Computed values

1. methylated amorphous SiO₂ with 2.8 × 10¹⁴ Si-CH₃/cm² and 1.4 × 10¹⁴ OH/cm² (SiOCH model), BCl3 adsorbed, 1.45 nm² supercell, gas pressure 10 Pa: transition-state theory on rev-vdW-DF2//r2SCAN+rVV10 (remark: not checked against measurements; one patch of a glass that a learned potential made; the slab may have a lower form) log10(θ) at adsorption-desorption equilibrium for the intact molecule, 250 °C, reactions ignored -10.6